Computed values

Ag3Al5 (space group P2/m) was studied in EAM (force field) (remark: doubtful: it relaxed to a cell whose proportions differ from the given one's by over 8%), where its bulk modulus B_0 equals 101 GPa.

Within r2SCAN+rVV10, ordered AlSb0.75P0.25 (space group P-43m) is found to have a heat of formation of -0.30 eV atom⁻¹.

CoF3 (space group R-3c) was studied in WC, where its magnetic moment equals 0.70 Bohr magnetons per atom.

Ga3N7Sc4 (space group R3m) was studied in r2SCAN, where its electron effective mass equals 0.46 m_0.